{"compound": "non-crystalline In–Ga–Zn oxide with [In]:[Ga]:[Zn] = 2:1:3", "system": "hydroxyl's H at interstitial H (charge +1)", "method": "r2SCAN meta-GGA", "remark": "such values missed their lab check, which had only other elements; a learned potential made the glass; some sites include a lasting rearrangement of the glass", "size of the quadrupole coupling C_Q of ²H (mean over 29 sites) [MHz]": 0.231, "size of the quadrupole coupling C_Q of ²H (lowest of 29 sites) [MHz]": 0.122, "size of the quadrupole coupling C_Q of ²H (highest of 29 sites) [MHz]": 0.308, "scatter (1σ) of the size of the quadrupole coupling C_Q of ²H (over 29 sites) [MHz]": 0.049, "size of the quadrupole coupling C_Q of ²H (mean over the 8 sites where its O is bonded to 2 In and 1 Zn) [MHz]": 0.228, "size of the quadrupole coupling C_Q of ²H (mean over the 3 sites where its O is bonded to 3 In) [MHz]": 0.251}
{"compound": "amorphous Ga-Zn oxide (Ga:Zn = 5:1)", "system": "hydroxyl's H at an O vacancy holding two H (charge +2)", "method": "r2SCAN meta-GGA", "remark": "such values missed their lab check, which had only other elements; a learned potential made the glass", "size of the quadrupole coupling C_Q of ²H (mean over 8 sites) [MHz]": 0.210, "size of the quadrupole coupling C_Q of ²H (lowest of 8 sites) [MHz]": 0.075, "size of the quadrupole coupling C_Q of ²H (highest of 8 sites) [MHz]": 0.275, "scatter (1σ) of the size of the quadrupole coupling C_Q of ²H (over 8 sites) [MHz]": 0.067}
{"compound": "amorphous In-Ga-O with In:Ga = 3:1", "system": "H on metal at an O vacancy holding two H (charge 0)", "method": "r2SCAN meta-GGA", "remark": "such values missed their lab check, which had only other elements; a learned potential made the glass", "size of the quadrupole coupling C_Q of ²H (mean over 16 sites) [MHz]": 0.070, "size of the quadrupole coupling C_Q of ²H (lowest of 16 sites) [MHz]": 0.032, "size of the quadrupole coupling C_Q of ²H (highest of 16 sites) [MHz]": 0.106, "scatter (1σ) of the size of the quadrupole coupling C_Q of ²H (over 16 sites) [MHz]": 0.021, "size of the quadrupole coupling C_Q of ²H (mean over the 6 sites where it's bonded to 2 In) [MHz]": 0.058, "size of the quadrupole coupling C_Q of ²H (mean over the 7 sites where it's bonded to 1 In and 1 Ga) [MHz]": 0.082}
{"compound": "non-crystalline In–Ga–Zn oxide with [In]:[Ga]:[Zn] = 5:1:3", "system": "hydroxyl's H at interstitial H (charge +1)", "method": "HSE06 on r²SCAN geometries", "remark": "such values missed their lab check, which had only other elements; a learned potential made the glass; some sites aren't minima in HSE06; some sites include a lasting rearrangement of the glass", "size of the quadrupole coupling C_Q of ²H (mean over 25 sites) [MHz]": 0.221, "size of the quadrupole coupling C_Q of ²H (lowest of 25 sites) [MHz]": 0.111, "size of the quadrupole coupling C_Q of ²H (highest of 25 sites) [MHz]": 0.303, "scatter (1σ) of the size of the quadrupole coupling C_Q of ²H (over 25 sites) [MHz]": 0.048, "size of the quadrupole coupling C_Q of ²H (mean over the 8 sites where its O is bonded to 2 In and 1 Zn) [MHz]": 0.243, "size of the quadrupole coupling C_Q of ²H (mean over the 7 sites where its O is bonded to 3 In) [MHz]": 0.205}
{"compound": "non-crystalline In–Ga–Zn oxide with [In]:[Ga]:[Zn] = 5:1:6", "system": "hydroxyl's H at interstitial H (charge +1)", "method": "LAK on r²SCAN geometries", "remark": "such values missed their lab check, which had only other elements; a learned potential made the glass; some sites aren't minima in HSE06; some sites include a lasting rearrangement of the glass", "size of the quadrupole coupling C_Q of ²H (mean over the 8 sites where its O is bonded to 1 In and 2 Zn) [MHz]": 0.228}
{"compound": "amorphous In-Ga-O with In:Ga = 2:1", "system": "hydroxyl's H at interstitial H (charge -1; with two electrons trapped on metals)", "method": "LAK on r²SCAN geometries", "remark": "such values missed their lab check, which had only other elements; a learned potential made the glass; most sites may ionize in a larger cell; some sites aren't minima in HSE06; some sites include a lasting rearrangement of the glass; most sites are probably less stable than at charge +1", "size of the quadrupole coupling C_Q of ²H (mean over 33 sites) [MHz]": 0.240, "size of the quadrupole coupling C_Q of ²H (lowest of 33 sites) [MHz]": 0.151, "size of the quadrupole coupling C_Q of ²H (highest of 33 sites) [MHz]": 0.297, "scatter (1σ) of the size of the quadrupole coupling C_Q of ²H (over 33 sites) [MHz]": 0.042, "size of the quadrupole coupling C_Q of ²H (mean over the 5 sites where its O is bonded to 2 In) [MHz]": 0.271, "size of the quadrupole coupling C_Q of ²H (mean over the 10 sites where its O is bonded to 2 In and 1 Ga) [MHz]": 0.231}
{"compound": "amorphous In-Zn-O with In:Zn = 1:5", "system": "hydroxyl's H at interstitial H (charge -1; with two electrons trapped on metals)", "method": "HSE06 on r²SCAN geometries", "remark": "such values missed their lab check, which had only other elements; a learned potential made the glass; most sites may ionize in a larger cell; some sites include a lasting rearrangement of the glass; most sites are probably less stable than at charge +1", "size of the quadrupole coupling C_Q of ²H (mean over 24 sites) [MHz]": 0.221, "size of the quadrupole coupling C_Q of ²H (lowest of 24 sites) [MHz]": 0.145, "size of the quadrupole coupling C_Q of ²H (highest of 24 sites) [MHz]": 0.302, "scatter (1σ) of the size of the quadrupole coupling C_Q of ²H (over 24 sites) [MHz]": 0.047, "size of the quadrupole coupling C_Q of ²H (mean over the 8 sites where its O is bonded to 1 In and 2 Zn) [MHz]": 0.210, "size of the quadrupole coupling C_Q of ²H (mean over the 3 sites where its O is bonded to 2 Zn) [MHz]": 0.217}
{"compound": "amorphous Ga-Zn-O with Ga:Zn = 1:2", "system": "hydroxyl's H at interstitial H (charge -1; with two electrons trapped on metals)", "method": "r2SCAN meta-GGA", "remark": "such values missed their lab check, which had only other elements; a learned potential made the glass; some sites may ionize in a larger cell; some sites aren't minima in HSE06; most sites include a lasting rearrangement of the glass; most sites are probably less stable than at charge +1", "size of the quadrupole coupling C_Q of ²H (mean over 32 sites) [MHz]": 0.239, "size of the quadrupole coupling C_Q of ²H (lowest of 32 sites) [MHz]": 0.119, "size of the quadrupole coupling C_Q of ²H (highest of 32 sites) [MHz]": 0.302, "scatter (1σ) of the size of the quadrupole coupling C_Q of ²H (over 32 sites) [MHz]": 0.057, "size of the quadrupole coupling C_Q of ²H (mean over the 3 sites where its O is bonded to 2 Ga) [MHz]": 0.216, "size of the quadrupole coupling C_Q of ²H (mean over the 5 sites where its O is bonded to 1 Ga and 1 Zn) [MHz]": 0.256}
{"compound": "amorphous In-Ga-Zn oxide (In:Ga:Zn = 2:3:1)", "system": "H on metal at an O vacancy holding two H (charge +2)", "method": "LAK on r²SCAN geometries", "remark": "such values missed their lab check, which had only other elements; a learned potential made the glass; some sites include a lasting rearrangement of the glass", "size of the quadrupole coupling C_Q of ²H (mean over 8 sites) [MHz]": 0.077, "size of the quadrupole coupling C_Q of ²H (lowest of 8 sites) [MHz]": 0.064, "size of the quadrupole coupling C_Q of ²H (highest of 8 sites) [MHz]": 0.106, "scatter (1σ) of the size of the quadrupole coupling C_Q of ²H (over 8 sites) [MHz]": 0.014}
{"compound": "non-crystalline In–Ga–Zn oxide with [In]:[Ga]:[Zn] = 3:1:1", "system": "H on metal at interstitial H (charge -1)", "method": "HSE06 on r²SCAN geometries", "remark": "such values missed their lab check, which had only other elements; a learned potential made the glass; some sites aren't minima in HSE06; some sites include a lasting rearrangement of the glass; most sites probably have a lower form", "size of the quadrupole coupling C_Q of ²H (mean over 32 sites) [MHz]": 0.055, "size of the quadrupole coupling C_Q of ²H (lowest of 32 sites) [MHz]": 0.028, "size of the quadrupole coupling C_Q of ²H (highest of 32 sites) [MHz]": 0.106, "scatter (1σ) of the size of the quadrupole coupling C_Q of ²H (over 32 sites) [MHz]": 0.017, "size of the quadrupole coupling C_Q of ²H (mean over the 14 sites where it's bonded to 2 In) [MHz]": 0.046, "size of the quadrupole coupling C_Q of ²H (mean over the 4 sites where it's bonded to 1 In and 1 Ga) [MHz]": 0.072}
{"compound": "amorphous In-Zn-O with In:Zn = 5:1", "system": "H on metal at an O vacancy holding two H (charge +2)", "method": "LAK on r²SCAN geometries", "remark": "such values missed their lab check, which had only other elements; a learned potential made the glass; some sites include a lasting rearrangement of the glass", "size of the quadrupole coupling C_Q of ²H (mean over 7 sites) [MHz]": 0.054, "size of the quadrupole coupling C_Q of ²H (lowest of 7 sites) [MHz]": 0.042, "size of the quadrupole coupling C_Q of ²H (highest of 7 sites) [MHz]": 0.069, "scatter (1σ) of the size of the quadrupole coupling C_Q of ²H (over 7 sites) [MHz]": 0.010, "size of the quadrupole coupling C_Q of ²H (mean over the 3 sites where it's bonded to 2 In) [MHz]": 0.057, "size of the quadrupole coupling C_Q of ²H (mean over the 3 sites where it's bonded to 1 In and 1 Zn) [MHz]": 0.052}
{"compound": "amorphous InGaZnO4 (cooled at 270 K/ps)", "system": "hydroxyl's H at interstitial H (charge -1; with two electrons trapped on metals)", "method": "HSE06 on r²SCAN geometries", "remark": "such values missed their lab check, which had only other elements; a learned potential made the glass; some sites may ionize in a larger cell; some sites aren't minima in HSE06; most sites include a lasting rearrangement of the glass; most sites are probably less stable than at charge +1", "size of the quadrupole coupling C_Q of ²H (mean over the 6 sites where its O is bonded to 2 In and 1 Zn) [MHz]": 0.226, "size of the quadrupole coupling C_Q of ²H (mean over the 5 sites where its O is bonded to 1 In and 2 Zn) [MHz]": 0.264}